Computed values

* Al2Ni2Sc in P4/nmm, no. 129: SevenNet-0 (machine-learned potential) lowest optical phonon frequency at Γ (imaginary shown as negative) 60.20 cm-1
* AgPS4Zn in I-4, no. 82: GGA-PBEsol lowest optical phonon frequency at Γ (imaginary shown as negative) 54.30 cm-1, average electronic part of the relative permittivity 6.208, directionally averaged long-wavelength refractive index 2.491, birefringence Δn (ne − no) 0.036
* Ge6TaTi2 in C222, no. 21: GGA-PBEsol lowest optical phonon frequency at Γ (imaginary shown as negative) 91.23 cm-1
* Ba3In2O4S2 in I4/mmm, no. 139: GGA-PBEsol lowest optical phonon frequency at Γ (imaginary shown as negative) 44.99 cm-1
* InPtY2 in P4/mmm, no. 123: GGA-PBEsol lowest optical phonon frequency at Γ (imaginary shown as negative) 72.10 cm-1
* MoVC2 in P-3m1: LDA lowest optical phonon frequency at Γ (imaginary shown as negative) 202.8 cm-1
* SrCo2Ga2 in I4/mmm: GGA-PBEsol lowest optical phonon frequency at Γ (imaginary shown as negative) 96.61 cm-1
* AgZn2Ga in P4/mmm: GGA-PBEsol lowest optical phonon frequency at Γ (imaginary shown as negative) 88.16 cm-1